Simulation summary

ordered PdGe0.5Si0.5 in Pmn21 by r2SCAN (remark: doubtful: it includes the strain energy of another functional's geometry) → enthalpy of formation -0.46 eV atom⁻¹
ordered Sn0.375Si0.625 in R3m, +2% (0001) biaxial strain by GFN1-xTB (tight binding) → strain-induced change in total energy 7.037 meV/atom, average of the two in-plane principal stresses (tension taken as positive) 2.122 GPa
Ni2VSb in Fm-3m, on the lattice of Ni2MnSb by AM05 → net magnetic moment μ 0.38 μ_B/atom
Co5PtSi3 in Amm2, in the PtPd5Si3 lattice by r2SCAN (remark: doubtful: the cell isn't fully relaxed) → net magnetic moment μ 0.76 μ_B/atom
ordered CdSe0.5S0.5 in P-4m2, +0.75% (001) biaxial strain by SevenNet-0 (machine-learned potential) (remark: without LO-TO splitting) → highest phonon wavenumber at q = 0 (without LO–TO splitting) 228 1/cm
TiZrPb2O6 in P4/mmm, pressurized to 9 GPa by PBE → harmonic average of the effective mass of holes over crystal directions 0.433 m0
Mg2AsI in R3m, -1.5% biaxial strain in the (0001) plane by PET-OMAD-S (machine-learned potential) (remark: without LO-TO splitting) → highest phonon wavenumber at q = 0 (without LO–TO splitting) 346 1/cm
ordered Sn0.5Ge0.5O2 in Cmmm, under uniaxial strain of -1.5% in the [010] direction by PBE (remark: without LO-TO splitting) → highest phonon wavenumber at q = 0 (without LO–TO splitting) 764 1/cm
GaAlO3 in R3c, +0.5% uniaxial strain along [1-100] by MACE-MPA-0 (machine-learned potential) → cell volume per atom 9.3 Å³/atom
FeRbH4 in P4/mmm by r2SCAN (remark: not the ground state; doubtful: it includes the strain energy of another functional's geometry) → enthalpy of formation 0.13 eV atom⁻¹
MnFeNi6 in P4/mmm, -1% biaxial strain in the (001) plane by MACE-MPA-0 (machine-learned potential) → cell volume per atom 11.2 Å³/atom
ordered Hf0.4Ti0.6N in C2/m by r2SCAN → a 9.761 angstrom, lattice constant b 4.373 angstrom, c lattice constant 6.902 angstrom, theoretical density 9.089 g/cc, mean nearest-neighbour distance 2.145 angstrom, angle between the a and c axes of the conventional cell 135.0 °
LaNaSi4 in Pmmm by PET-MAD-S 1.6 (machine-learned potential) → cell volume per atom 21.1 Å³/atom
AlMo3 in Fm-3m by PBE → K0 215 GPa
GeMo2SnTe6 in R3, -1.5% biaxial strain in the (0001) plane by PBE+D2 → electronic density of states near the Fermi level (within about 0.2 eV) 0.497 states/eV per atom, spin polarization near EF 74.67 %, maximum atom-resolved spin moment 1.752 μ_B
TiSiO4 in Cmmm, +0.5% (010) biaxial strain by PBE → a 6.326 angstrom, lattice constant b 6.354 angstrom, c lattice constant 2.816 angstrom, theoretical density 4.106 g/cc, mean nearest-neighbour distance 1.847 angstrom, shortest Ti–neighbor distance in the first coordination shell 1.932 angstrom
paraelectric LiNbO3 in R-3c by HSE06+D3(BJ) → computed minimum vertical band gap 4.075 eV [expt.: LiNbO3 (R3c): smallest direct gap = 3.8 eV (single crystal, optical absorption)]
TiHfPb2O6 in P4/mmm, pressurized to 15 GPa by PBEsol → ΔV/V0 -6.820 %
ordered Ge0.75Si0.25 in P-6m2, under uniaxial strain of +2% in the [0001] direction by PBEsol → strain-induced change in total energy 4.243 meV/atom, uniaxial stress σ (positive in tension) 3.089 GPa
Pb3Ge7 in R3m by rev-vdW-DF2 → cell volume per atom 29.8 Å³/atom
MoNbTi2S8 in P3m1 by optB88-vdW → computed bandgap energy 0.00 eV
hcp Au by r2SCAN (remark: without LO-TO splitting) → highest phonon wavenumber at q = 0 (without LO–TO splitting) 139 1/cm
Sc2Ge2Se5 in P-3m1 by LDA → C13 21.51 GPa, C33 62.56 GPa, C44 15.58 GPa
baddeleyite-type TiO2 in P21/c by GLLB-SC (remark: doubtful) → harmonic average of the effective mass of holes over crystal directions 1.321 m0 [expt.: TiO2 (anatase, I41/amd): hole mass = 0.8 m_e]